r²SCAN predicts that RuSbAs (100) [Pmn21] (terminated by a half layer of RuSbAs, with RuSbAs beneath) has a tensile surface stress averaged over directions of 0.8 N/m.

r²SCAN gives SmEr3S6 (100) [P21/m] (S-terminated, with Er beneath, from the bulk band edges) (remark: 4f levels left out) an ionization energy of 5.33 eV.

HSE06 gives ordered AgIn0.5Ga0.5Te2 (101) [I-4] (Te-terminated, with Ga, Te and In beneath, from the bulk band edges) an electron affinity of 4.36 eV.

r²SCAN+U gives Mn3(AsO4)2 (011) [P21/c] (terminated by a half layer of O, with Mn, a half layer of O and As beneath, from the bulk band edges) an ionization energy of 6.42 eV.

r²SCAN gives a neutral missing strontium atom in Sr3Al2Si2 [Immm] (under Sr-rich conditions, 4j site with fractional coordinates 0.5, 0, 0.18) a formation energy of 2.20 eV.

r²SCAN gives a pair made of a missing hafnium atom and hafnium-site titanium in HfSiO4 [I41/amd] a binding energy (positive if they attract) (Ti_Hf(0) + v_Hf(0) → Ti_Hf–v_Hf(0)) of 0.62 eV and a binding energy (positive if they attract) (Ti_Hf(0) + v_Hf(-2) → Ti_Hf–v_Hf(-2)) of 0.56 eV.

r²SCAN predicts that PdP2 (110) [C2/c] (terminated by a half layer of P, with P and Pd beneath) has a work function of 5.41 eV.

DD-RSH-CAM predicts that a missing selenium atom in ordered AgIn0.5Ga0.5TeSe [C2] has a transition level above valence band (+2/0) of 0.51 eV and a transition level below conduction band (+2/0) of 0.96 eV.